Simulation summary

Be3ZnSe4 in I-42m
functional: HSE
computed band-gap energy: 3.54 eV

Cs2Mg3SnP4 in Cm
functional: HSEsol, of the electrons alone, at long wavelengths
double refraction: 0.304
optical index n: 2.553

delafossite AgAlO2 in R-3m
functional: TASK
computed Eg^dir − Eg (TASK): 1.65 eV

BaSb8 in P-1
functional: HSE
computed band-gap energy: 0.46 eV

rock-salt magnesium telluride
functional: r²SCAN
K0: 50 GPa

Zr7N8 in P-1
functional: r²SCAN
K0: 234 GPa

Mg2NiIr5B2 in P4/mbm
functional: r²SCAN
mean atomic volume: 12.6 A^3/atom

Er2SrO4 in Pnma
functional: r²SCAN
mean atomic volume: 14.2 A^3/atom